{"formula": "Ni at the Σ13 symmetric tilt grain boundary of fcc Cu with boundary plane (431) and tilt axis [-111]", "case": "most energetically favourable site, 1 impurity atom per 0.98 nm²", "xc": "r²SCAN", "minimum Ni-Cu distance from the solute [angstrom]": 2.42, "Bader charge of solute Ni [e]": -0.09, "Voronoi atomic volume of segregated Ni [Å^3]": 11.1}